Calculated properties

Sn2SiGe3 (space group P1), Bi replacing Ge (Bi_Ge) (site 3 of 6), substituted fraction x = 1/12; r2SCAN (remark: doubtful); energy of substitution: 1.00 eV
InAsS3, P replacing As (P_As) in a sheet, substituted fraction x = 1/4; LDA (remark: doubtful: it includes the strain energy of another functional's geometry); energy of substitution: 0.16 eV